Computed values

[DFT (PBEsol)] MnHgF2 (No. 12), +3% biaxial strain in the (001) plane: lattice constant a = 15.17 Å, lattice constant b = 3.399 Å, lattice constant c = 5.937 Å, density = 6.437 g/cm³, mean distance to the nearest neighbour = 2.466 Å, shortest distance from Hg to its first shell of neighbours = 3.399 Å